First-principles data

At the PBE+D3(BJ) level, CdHg3Mg2Te6 (C2, monoclinic) (remark: doubtful: it includes the strain energy of another functional's geometry) shows an enthalpy of mixing ΔH_mix from the I-4m2 end members MgHg2Te3 and MgCd2Te3 of 0.942 meV/atom.